Computed values

r2SCAN predicts that sodium lanthanum titanate (NaLaTi$_{2}$O$_{6}$) [Pmc2$_{1}$] has a net moment of 0.00 μB per atom. LDA predicts that Si(111) with mixed Br/Cl/NC termination (1/3 ML each) under +1% strain has a grafting energy of -0.602 eV per site, an ionisation potential of 6.66 eV and an electron affinity of 6.26 eV. PBE predicts that the (10-17) surface of BaCu2Ga [R-3m] has a surface energy of 0.72 J/m². r2SCAN predicts that a crystal of CuGaO$_{2}$ with magnesium doping of 10^19.6 per cm³, thermally annealed at 450 °C following 1100 °C growth at anion share 0.6 and copper share 1 under hydrogen at 10^−1 bar (remark: hydrogen from H2 or its compound with the anion, whichever gives it the lower chemical potential) has a log10 of the holes per cm³ of 20.14 and an acceptor level of 0.452 eV.